DFT results

WMo₃S₃Se₅ in P3m1, +3% (0001) biaxial strain, out-of-plane dimension fixed; vdW-DF; calculated minimum direct energy gap: 0.971 eV